formula & space group & system & theory & length of the most stretched Si–C bond at 0% tensile strain [Å] & length of the most stretched Si–C bond at 1% tensile strain [Å] & length of the most stretched Si–C bond at 2.5% tensile strain [Å] & length of the most stretched Si–C bond at 5% tensile strain [Å] & length of the most stretched Si–C bond at 7.5% tensile strain [Å] & length of the most stretched Si–C bond at 10% tensile strain [Å] \\
\hline
carborundum & P63mc, No. 186 & 4H polytype, in tension along [10-11], other stresses relaxed & r2SCAN & 1.888 & 1.897 & 1.912 & 1.940 & 1.971 & 2.007 \\